Calculations on PS$_{4}$Sc$_{4}$ (I4/m, No. 87) with HSE06 (remark: doubtful: it includes the strain energy of another functional's geometry) yield an enthalpy of formation of -1.99 eV atom⁻¹.